| Formula | Symmetry | Method | Field gradient Vzz (Zn) [×10²¹ V/m²] |
|---|---|---|---|
| Nb3Fe8Zn | #160 | r2SCAN meta-GGA | 0.00 |